DFT results

compound; system; method; remark; energy change of the surface reaction, each species adsorbed on its own [eV]
the reaction TaCl* → Ta* + Cl* on Al-terminated Al3Ta(110) precovered with 17.2 Al per nm²; 1.4 nm² cell; r2SCAN+rVV10//rev-vdW-DF2; "this method puts whole depositions too far uphill; the surface itself rearranges; an adsorbed state may be short-lived"; 1.51